Simulation summary

1. Ca3Ga3Si [P-1]: r²SCAN a 4.253 Å, unit cell dimension b 5.960 Å, unit cell dimension c 14.10 Å
2. RbNaMgO2(001) surface [C2/c], 4.6-Å-thick slab: GGA-PBEsol γ_surf 0.67 J m⁻²
3. Sc3PtAu2In3 [P31m], Zn_{In} center, site fraction 1/9: GGA-PBEsol energy of substitution 0.36 eV
4. Sr6Te4SSe [C2/m]: BEEF-vdW theoretical band gap 1.89 eV
5. MnAlSi [P4/nmm], In_{Al} center, site fraction 1/8: r²SCAN DOS near EF (about ±0.4 eV) 0.329 states/eV per atom, spin polarisation near the Fermi level 20.47 %, total spin moment per cell 17.15 μB, largest single-site spin moment (m_max) 2.363 μB
6. Rb4RhO4 [C2/m]: r²SCAN volume 21.2 A^3/atom
7. SnAsTe3 [P-1], I_{Te} center (4-fold site), site fraction 1/18: r²SCAN a 4.093 Å, unit cell dimension b 7.681 Å, unit cell dimension c 10.76 Å, average bond length at the dopant site (4 nearest neighbors) 3.236 Å, per-atom volume change ΔV/V0 1.839 %
8. ZrAgZn2 [P4/mmm], Na_{Zr} center, site fraction 1/8: HSE (remark: doubtful: it includes the strain energy of another functional's geometry) energy of substitution 1.50 eV
9. CaLaNiCu [Amm2], (010) surface, 7.9 Å film: r²SCAN γ_surf 0.94 J m⁻²
10. Be6NiZn(11-20) surface [R-3m], 9.2-Å-thick slab: HSE DOS near EF (about ±0.2 eV) 0.223 states/eV per atom
11. Ag2Zn8Ga [C2/m]: PET-OMAD-S (machine-learned potential) volume 14.7 A^3/atom
12. Sr3In3SnGe2H3 [R3]: AM05 formation energy from the elements -0.37 eV atom⁻¹